Relaxed structures from a DFT study of interstitial H at the (011) twin boundary in monoclinic HfO2

They can include metastable forms and reference structures, such as a clean host or a free molecule. Learned potentials proposed many of the starting structures, and made any amorphous part.

A periodic cell (HHf108O216, charge -1), relaxed in r2SCAN:
325
Lattice="9.3556 -7.3571 0 5.9847 7.3571 0 -0.0218 0.1695 32.8333" pbc="T T T"
O 9.628 -6.72 0.233
O 5.386 0.637 0.233
O 10.5 0.637 0.234
O 5.931 -1.945 1.117
O 11.044 -1.945 1.117
O 6.802 5.412 1.117
O 3.012 0.961 1.434
O 8.125 0.961 1.435
O 13.239 0.961 1.434
Hf 8.999 -4.991 1.48
O 8.309 -2.882 1.459
Hf 4.756 2.367 1.48
Hf 9.87 2.366 1.48
O 4.066 4.474 1.459
O 9.18 4.475 1.459
Hf 4.308 -0.855 1.663
Hf 9.422 -0.855 1.663
Hf 14.535 -0.855 1.663
O 10.73 -4.411 2.321
O 6.488 2.946 2.322
O 11.602 2.946 2.321
O 9.535 -6.718 2.697
O 5.293 0.639 2.697
O 10.406 0.639 2.698
Hf 6.764 -2.773 2.974
Hf 11.877 -2.773 2.974
Hf 7.635 4.584 2.974
O 2.689 -0.847 3.208
O 7.802 -0.847 3.208
O 12.916 -0.848 3.207
O 7.899 -4.633 3.372
Hf 2.047 1.186 3.362
Hf 7.159 1.186 3.363
Hf 12.274 1.186 3.362
O 3.657 2.724 3.373
O 8.77 2.724 3.372
O 4.987 -1.888 3.478
O 10.1 -1.888 3.478
O 5.859 5.47 3.477
O 10.328 -5.409 4.921
O 6.084 1.947 4.923
O 11.199 1.948 4.921
O 7.397 -2.715 5
O 12.51 -2.716 5.001
O 8.269 4.641 5
Hf 3.885 -1.221 5.073
Hf 8.998 -1.221 5.073
Hf 14.112 -1.221 5.072
O 3.219 0.815 5.16
O 8.331 0.816 5.16
O 13.445 0.815 5.159
Hf 8.539 -4.582 5.433
Hf 4.296 2.776 5.435
Hf 9.41 2.775 5.434
O 4.57 -2.988 6.041
O 9.684 -2.987 6.041
O 5.626 -0.631 5.977
O 10.74 -0.631 5.976
O 5.442 4.37 6.039
O 6.498 6.726 5.976
Hf 1.651 0.941 6.678
Hf 6.762 0.941 6.679
Hf 11.877 0.942 6.676
O 6.973 -4.475 6.92
Hf 6.336 -2.43 6.944
Hf 11.449 -2.431 6.944
O 2.729 2.882 6.922
O 7.843 2.881 6.922
Hf 7.208 4.927 6.943
O 2.789 -0.949 7.045
O 7.903 -0.948 7.044
O 13.016 -0.949 7.043
O 9.243 -5.531 7.228
O 5.001 1.83 7.234
O 10.114 1.827 7.229
O 5.196 -1.787 8.51
O 10.309 -1.789 8.511
O 6.068 5.566 8.508
O 2.298 0.981 8.695
O 7.407 0.98 8.696
O 12.525 0.982 8.693
Hf 8.107 -4.889 8.815
O 7.465 -2.844 8.819
O 12.58 -2.846 8.823
Hf 3.861 2.467 8.822
Hf 8.975 2.465 8.816
O 8.339 4.511 8.822
Hf 3.435 -0.902 9.079
Hf 8.547 -0.904 9.08
Hf 13.665 -0.901 9.077
O 9.876 -4.334 9.696
O 5.625 3.023 9.713
O 10.743 3.024 9.697
O 8.817 -6.687 9.765
O 4.571 0.668 9.771
O 9.686 0.666 9.763
Hf 5.902 -2.738 10.322
Hf 11.014 -2.737 10.322
Hf 6.777 4.619 10.325
O 1.866 -0.777 10.586
O 6.977 -0.775 10.588
O 12.097 -0.779 10.58
O 7.044 -4.605 10.734
Hf 1.202 1.261 10.695
Hf 6.307 1.26 10.7
Hf 11.426 1.258 10.685
O 7.913 2.744 10.74
O 4.112 -1.911 10.818
O 9.217 -1.918 10.817
O 2.8 2.748 10.75
O 4.991 5.452 10.815
O 9.455 -5.424 12.263
O 5.201 1.92 12.281
O 10.323 1.938 12.257
O 6.536 -2.692 12.365
O 11.661 -2.688 12.366
Hf 3.039 -1.152 12.395
Hf 8.143 -1.139 12.397
Hf 13.284 -1.137 12.389
O 7.411 4.661 12.367
O 2.397 0.88 12.548
O 7.502 0.888 12.546
O 12.625 0.894 12.52
Hf 7.677 -4.544 12.776
Hf 3.436 2.812 12.808
Hf 8.544 2.815 12.782
O 4.904 -0.601 13.05
O 10.028 -0.589 12.995
O 5.785 6.759 13.051
O 8.815 -2.903 13.419
O 9.7 4.446 13.413
O 4.585 4.458 13.417
Hf 0.793 0.895 14.109
Hf 5.873 0.894 14.119
Hf 11 0.894 14.079
Hf 10.563 -2.318 14.22
O 6.132 -4.441 14.283
O 11.236 -4.442 14.29
Hf 5.44 -2.328 14.28
O 2.071 -0.95 14.31
O 7.186 -0.934 14.32
O 12.316 -0.898 14.292
O 7 2.923 14.291
Hf 6.306 5.03 14.3
O 8.508 -5.375 14.62
O 9.379 1.99 14.619
O 4.269 2.02 14.663
O 9.91 -0.59 15.443
O 4.809 -0.59 15.505
O 5.692 6.789 15.515
O 11.649 -2.626 15.988
Hf 7.387 -4.602 16.066
O 6.581 -2.687 16.07
Hf 2.938 -1.033 16.142
Hf 13.167 -1.027 16.136
O 1.94 0.932 16.133
O 12.128 0.963 16.145
Hf 8.246 2.744 16.066
Hf 3.113 2.802 16.128
O 7.467 4.67 16.086
Hf 8.094 -1.083 16.152
O 7.035 0.964 16.159
O 3.982 -2.9 16.275
O 9.072 -2.926 16.318
O 4.873 4.482 16.262
O 8.44 -5.488 17.549
O 4.265 1.897 17.528
O 9.395 1.937 17.538
Hf 10.567 -2.608 17.835
Hf 5.354 -2.549 17.811
H 3.239 3.995 17.794
Hf 6.225 4.797 17.848
O 1.768 -1.049 17.91
O 6.89 -1.036 17.898
O 12.016 -1.008 17.897
O 10.984 -4.666 17.953
O 6.118 -4.507 17.961
O 7.004 2.841 17.963
Hf 0.759 0.832 18.05
Hf 5.917 0.858 18.06
Hf 11.028 0.866 18.055
O 14.584 -0.759 18.244
O 9.523 -0.749 18.219
O 4.395 -0.719 18.251
O 8.918 -3.114 19.063
O 9.786 4.257 19.051
Hf 3.417 2.758 19.279
O 4.828 4.248 19.266
Hf 7.686 -4.672 19.399
Hf 8.56 2.698 19.407
O 2.322 0.801 19.617
O 7.449 0.791 19.604
O 12.539 0.793 19.629
Hf 8.094 -1.267 19.695
Hf 13.201 -1.265 19.727
Hf 2.968 -1.231 19.719
O 6.526 -2.696 19.826
O 11.631 -2.687 19.822
O 7.44 4.67 19.845
O 9.267 -5.898 19.933
O 5.058 1.525 19.896
O 10.168 1.506 19.922
O 4.265 -1.583 21.245
O 9.382 -1.577 21.242
O 5.155 5.842 21.27
O 7.004 -4.665 21.424
O 2.756 2.719 21.4
O 7.873 2.682 21.416
Hf 6.287 1.242 21.468
Hf 11.421 1.238 21.497
Hf 1.208 1.252 21.479
O 1.878 -0.764 21.623
O 6.986 -0.772 21.607
O 12.102 -0.78 21.625
Hf 5.874 -2.731 21.818
Hf 10.987 -2.736 21.832
Hf 6.729 4.632 21.812
O 9.726 -4.273 22.205
O 5.501 3.079 22.226
O 10.604 3.078 22.212
O 4.669 0.705 22.629
O 9.789 0.703 22.644
O 8.933 -6.639 22.669
Hf 3.438 -0.838 23.062
Hf 8.547 -0.837 23.056
Hf 13.675 -0.821 23.071
O 7.439 -2.798 23.287
O 12.555 -2.796 23.296
Hf 3.865 2.536 23.349
O 8.303 4.555 23.278
Hf 8.114 -4.825 23.365
Hf 8.974 2.529 23.357
O 2.31 1.081 23.484
O 7.42 1.07 23.485
O 12.534 1.077 23.488
O 5.068 -1.955 23.653
O 10.177 -1.96 23.656
O 5.937 5.401 23.659
O 9.361 -5.196 24.933
O 5.107 2.144 24.924
O 10.225 2.15 24.925
O 2.767 -0.88 25.094
O 7.881 -0.881 25.097
O 12.994 -0.874 25.106
Hf 6.32 -2.335 25.193
Hf 11.434 -2.333 25.197
Hf 7.189 5.023 25.192
O 6.987 -4.359 25.294
O 2.741 3 25.295
O 7.855 2.998 25.29
Hf 1.638 1.043 25.498
Hf 6.747 1.04 25.496
Hf 11.861 1.042 25.504
O 5.517 -0.509 25.941
O 10.628 -0.505 25.941
O 6.389 6.852 25.941
O 4.691 -2.882 26.354
O 9.807 -2.879 26.361
O 5.563 4.477 26.356
Hf 8.562 -4.426 26.746
Hf 4.318 2.928 26.74
Hf 9.43 2.928 26.741
O 3.2 0.967 26.965
O 8.313 0.97 26.964
O 13.428 0.972 26.969
Hf 3.879 -1.047 27.063
Hf 8.991 -1.045 27.063
Hf 14.107 -1.044 27.064
O 7.421 -2.502 27.162
O 12.536 -2.501 27.162
O 8.293 4.855 27.161
O 10.171 -5.574 27.337
O 5.928 1.784 27.333
O 11.041 1.785 27.336
O 5.116 -1.33 28.66
O 10.23 -1.327 28.66
O 5.988 6.028 28.661
O 7.916 -4.468 28.758
O 3.674 2.886 28.754
O 8.787 2.887 28.754
Hf 2.117 1.446 28.853
Hf 7.229 1.446 28.852
Hf 12.344 1.447 28.854
O 2.744 -0.606 28.965
O 7.856 -0.605 28.964
O 12.971 -0.605 28.965
Hf 6.746 -2.498 29.168
Hf 11.86 -2.498 29.166
Hf 7.618 4.858 29.166
O 5.529 -4.066 29.528
O 10.643 -4.066 29.528
O 6.4 3.291 29.527
O 0.67 0.909 30.311
O 5.782 0.908 30.308
O 10.897 0.909 30.311
Hf 4.269 -0.675 30.519
Hf 9.383 -0.674 30.519
Hf 14.496 -0.675 30.519
O 8.293 -2.653 30.625
O 4.05 4.703 30.624
O 9.163 4.703 30.624
O 3.291 1.226 30.681
O 8.404 1.226 30.68
O 13.518 1.226 30.681
Hf 9.07 -4.62 30.757
Hf 4.827 2.737 30.756
Hf 9.94 2.737 30.756
O 5.898 -1.743 31.04
O 11.011 -1.743 31.04
O 6.769 5.614 31.04
O 10.463 -4.25 32.283
O 6.221 3.107 32.281
O 11.334 3.107 32.281
O 3.134 -0.76 32.418
O 8.247 -0.759 32.418
O 13.361 -0.76 32.418
Hf 2.125 1.242 32.442
Hf 7.239 1.242 32.443
Hf 12.351 1.242 32.442
O 7.844 -4.475 32.507
Hf 7.038 -2.555 32.513
Hf 12.151 -2.556 32.513
O 3.602 2.882 32.506
O 8.715 2.882 32.507
Hf 7.909 4.801 32.513

A periodic cell (HHf108O216, charge -1), relaxed in r2SCAN:
325
Lattice="9.3556 -7.3571 0 5.9847 7.3571 0 -0.0218 0.1695 32.8333" pbc="T T T"
O 9.59 -6.794 0.285
O 5.348 0.563 0.285
O 10.462 0.563 0.285
O 5.904 -2.001 1.181
O 11.018 -2.001 1.181
O 6.776 5.357 1.18
Hf 8.98 -5.047 1.511
O 8.285 -2.94 1.513
O 2.982 0.915 1.489
O 8.095 0.914 1.489
O 13.208 0.914 1.489
Hf 4.737 2.311 1.511
Hf 9.851 2.31 1.511
O 4.042 4.417 1.513
O 9.156 4.417 1.513
Hf 4.279 -0.907 1.707
Hf 9.392 -0.908 1.708
Hf 14.505 -0.908 1.707
O 10.696 -4.46 2.392
O 6.454 2.898 2.392
O 11.567 2.898 2.393
O 9.509 -6.768 2.747
O 5.267 0.589 2.746
O 10.38 0.589 2.747
Hf 6.735 -2.829 3.02
Hf 11.848 -2.83 3.021
Hf 7.606 4.528 3.02
O 2.662 -0.898 3.262
O 7.775 -0.898 3.263
O 12.888 -0.899 3.263
O 7.871 -4.682 3.435
Hf 2.017 1.136 3.408
Hf 7.131 1.136 3.408
Hf 12.245 1.135 3.409
O 3.628 2.675 3.434
O 8.742 2.674 3.435
O 4.962 -1.935 3.539
O 10.074 -1.937 3.54
O 5.832 5.421 3.538
O 10.295 -5.467 4.982
O 6.052 1.889 4.982
O 11.166 1.89 4.983
O 7.364 -2.762 5.062
O 12.477 -2.763 5.063
Hf 3.853 -1.274 5.114
Hf 8.966 -1.275 5.115
Hf 14.08 -1.276 5.114
O 8.238 4.595 5.061
O 3.187 0.762 5.217
O 8.301 0.762 5.22
O 13.415 0.762 5.219
Hf 8.506 -4.635 5.479
Hf 4.264 2.723 5.479
Hf 9.378 2.722 5.478
O 5.589 -0.684 6.044
O 10.703 -0.683 6.041
O 6.465 6.673 6.036
O 4.539 -3.04 6.095
O 9.65 -3.04 6.099
O 5.413 4.317 6.093
Hf 1.617 0.885 6.723
Hf 6.728 0.887 6.723
Hf 11.844 0.886 6.724
O 6.942 -4.525 6.981
Hf 6.301 -2.483 6.988
Hf 11.412 -2.482 6.991
O 2.696 2.828 6.98
O 7.813 2.831 6.98
Hf 7.177 4.877 6.986
O 2.759 -0.996 7.11
O 7.866 -0.999 7.111
O 12.98 -0.998 7.106
O 9.213 -5.582 7.291
O 4.968 1.777 7.288
O 10.088 1.78 7.293
O 5.153 -1.861 8.577
O 10.27 -1.839 8.571
O 6.026 5.51 8.561
O 2.262 0.925 8.76
O 7.378 0.933 8.755
O 12.484 0.934 8.757
Hf 8.071 -4.947 8.858
O 7.431 -2.896 8.888
O 12.54 -2.898 8.882
Hf 3.818 2.411 8.855
Hf 8.943 2.416 8.857
O 8.312 4.465 8.886
Hf 8.514 -0.956 9.133
Hf 13.621 -0.953 9.127
Hf 3.407 -0.949 9.134
O 5.589 2.976 9.742
O 8.78 -6.741 9.815
O 9.832 -4.384 9.765
O 4.554 0.621 9.81
O 9.649 0.616 9.827
O 10.693 2.977 9.778
Hf 5.871 -2.816 10.362
Hf 10.982 -2.791 10.378
Hf 6.718 4.56 10.351
O 1.8 -0.847 10.633
O 12.053 -0.831 10.643
O 6.916 -0.819 10.676
Hf 1.155 1.214 10.738
Hf 6.301 1.24 10.718
Hf 11.392 1.199 10.745
O 7.008 -4.665 10.8
O 2.767 2.688 10.799
O 7.886 2.703 10.797
O 9.184 -1.961 10.875
O 4.104 -1.895 10.924
O 4.946 5.402 10.873
H 5.252 -0.844 12.14
O 9.411 -5.494 12.322
O 5.189 1.86 12.313
O 10.29 1.869 12.324
O 6.487 -2.74 12.429
O 11.617 -2.748 12.421
Hf 2.838 -1.253 12.441
Hf 13.227 -1.212 12.45
O 7.346 4.596 12.416
Hf 8.143 -1.207 12.46
O 2.353 0.802 12.592
O 7.48 0.833 12.613
O 12.586 0.827 12.603
Hf 7.64 -4.599 12.84
Hf 3.408 2.751 12.832
Hf 8.524 2.754 12.841
O 4.899 -0.656 13.024
O 9.995 -0.659 13.108
O 5.737 6.688 13.128
O 8.797 -2.967 13.463
O 4.55 4.377 13.452
O 9.657 4.404 13.453
Hf 0.737 0.841 14.165
Hf 10.98 0.832 14.162
Hf 5.929 0.909 14.207
O 11.206 -4.499 14.341
O 6.082 -4.493 14.36
Hf 5.404 -2.429 14.378
Hf 10.523 -2.39 14.352
O 2.016 -1 14.378
O 7.137 -0.992 14.369
O 12.272 -0.994 14.374
O 6.956 2.862 14.364
Hf 6.225 4.983 14.405
O 8.467 -5.423 14.674
O 4.244 1.927 14.668
O 9.346 1.929 14.675
O 4.758 -0.627 15.43
O 9.904 -0.635 15.565
O 5.66 6.753 15.591
Hf 7.359 -4.647 16.137
O 6.566 -2.719 16.149
O 11.687 -2.727 16.142
Hf 3.106 2.701 16.12
Hf 8.25 2.726 16.137
O 7.456 4.64 16.149
Hf 2.934 -1.087 16.204
Hf 8.038 -1.09 16.201
Hf 13.139 -1.07 16.211
O 1.917 0.907 16.196
O 7.012 0.915 16.189
O 12.132 0.907 16.203
O 9.076 -2.952 16.299
O 3.991 -2.949 16.276
O 4.865 4.425 16.26
O 8.481 -5.47 17.594
O 4.25 1.903 17.584
O 9.354 1.89 17.596
Hf 5.349 -2.588 17.905
Hf 10.448 -2.584 17.888
Hf 6.209 4.78 17.889
O 6.07 -4.574 17.993
O 11.186 -4.569 17.987
O 1.749 -1.06 17.954
O 11.977 -1.063 17.959
O 6.864 -1.05 17.954
O 6.947 2.791 17.989
Hf 0.767 0.834 18.126
Hf 10.996 0.836 18.136
Hf 5.885 0.852 18.14
O 4.355 -0.748 18.254
O 9.484 -0.749 18.322
O 14.598 -0.75 18.332
O 8.845 -3.123 19.069
O 4.601 4.231 19.057
O 9.715 4.24 19.058
Hf 7.636 -4.702 19.456
Hf 3.387 2.66 19.451
Hf 8.506 2.662 19.459
O 2.313 0.764 19.675
O 7.426 0.769 19.688
O 12.538 0.761 19.687
Hf 2.918 -1.285 19.766
Hf 8.037 -1.287 19.776
Hf 13.146 -1.291 19.778
O 6.463 -2.733 19.864
O 11.579 -2.743 19.868
O 7.339 4.622 19.867
O 9.294 -5.836 19.968
O 5.042 1.51 19.969
O 10.163 1.527 19.973
O 4.213 -1.652 21.289
O 9.325 -1.658 21.3
O 5.079 5.694 21.301
O 6.979 -4.688 21.475
O 2.738 2.663 21.474
O 7.849 2.669 21.477
Hf 1.165 1.201 21.567
Hf 6.279 1.201 21.572
Hf 11.393 1.201 21.57
O 1.828 -0.824 21.661
O 6.941 -0.824 21.667
O 12.052 -0.826 21.668
Hf 5.839 -2.773 21.89
Hf 10.953 -2.776 21.89
Hf 6.712 4.583 21.891
O 9.719 -4.327 22.308
O 5.476 3.031 22.305
O 10.59 3.034 22.308
O 8.864 -6.697 22.662
O 4.624 0.66 22.666
O 9.736 0.661 22.665
Hf 3.399 -0.889 23.121
Hf 8.515 -0.889 23.125
Hf 13.627 -0.89 23.124
O 8.29 4.514 23.349
Hf 8.073 -4.875 23.43
O 7.416 -2.845 23.351
O 12.53 -2.846 23.351
Hf 3.83 2.481 23.43
Hf 8.945 2.483 23.431
O 2.266 1.02 23.535
O 7.379 1.021 23.536
O 12.493 1.021 23.536
O 5.053 -1.972 23.702
O 10.167 -1.974 23.706
O 5.926 5.384 23.705
O 9.311 -5.291 24.985
O 5.069 2.068 24.985
O 10.183 2.067 24.986
O 2.742 -0.925 25.153
O 7.855 -0.925 25.154
O 12.969 -0.926 25.154
O 6.949 -4.416 25.342
Hf 6.291 -2.386 25.263
Hf 11.404 -2.387 25.264
O 2.706 2.94 25.342
O 7.82 2.941 25.342
Hf 7.163 4.971 25.264
Hf 1.609 0.984 25.569
Hf 6.722 0.984 25.57
Hf 11.836 0.984 25.57
O 5.496 -0.565 26.023
O 10.61 -0.565 26.024
O 6.368 6.792 26.024
O 4.646 -2.936 26.385
O 9.76 -2.936 26.387
O 5.518 4.421 26.387
Hf 8.525 -4.489 26.803
Hf 4.283 2.869 26.803
Hf 9.397 2.869 26.803
O 3.186 0.919 27.027
O 8.299 0.92 27.027
O 13.412 0.919 27.027
Hf 3.845 -1.104 27.125
Hf 8.958 -1.104 27.126
Hf 14.072 -1.104 27.126
O 7.385 -2.566 27.215
O 12.499 -2.566 27.216
O 8.257 4.792 27.216
O 10.156 -5.605 27.39
O 5.914 1.752 27.39
O 11.027 1.753 27.39
O 5.075 -1.417 28.721
O 10.189 -1.417 28.722
O 5.947 5.94 28.722
O 7.894 -4.523 28.82
O 3.651 2.833 28.82
O 8.765 2.834 28.82
Hf 2.09 1.385 28.917
Hf 7.203 1.385 28.917
Hf 12.317 1.385 28.917
O 2.703 -0.669 29.017
O 7.816 -0.67 29.017
O 12.93 -0.67 29.017
Hf 6.724 -2.562 29.233
Hf 11.838 -2.562 29.234
Hf 7.596 4.795 29.233
O 5.513 -4.134 29.616
O 10.627 -4.134 29.616
O 6.385 3.223 29.615
O 0.636 0.846 30.366
O 5.75 0.846 30.365
O 10.863 0.846 30.366
Hf 4.24 -0.739 30.571
Hf 9.353 -0.739 30.571
Hf 14.467 -0.739 30.571
O 8.277 -2.705 30.695
O 3.257 1.161 30.738
O 8.37 1.161 30.738
O 13.484 1.162 30.738
O 4.035 4.652 30.695
O 9.148 4.652 30.695
Hf 9.033 -4.681 30.813
Hf 4.791 2.676 30.813
Hf 9.904 2.676 30.813
O 5.875 -1.8 31.099
O 10.988 -1.8 31.1
O 6.746 5.557 31.099
O 10.402 -4.314 32.383
O 6.16 3.043 32.382
O 11.273 3.043 32.383
O 3.1 -0.815 32.485
O 8.214 -0.815 32.485
O 13.327 -0.815 32.485
Hf 2.089 1.179 32.493
Hf 7.202 1.179 32.493
Hf 12.316 1.179 32.493
O 7.795 -4.536 32.556
Hf 7.008 -2.612 32.569
Hf 12.121 -2.612 32.569
O 3.553 2.821 32.556
O 8.667 2.821 32.556
Hf 7.88 4.745 32.568
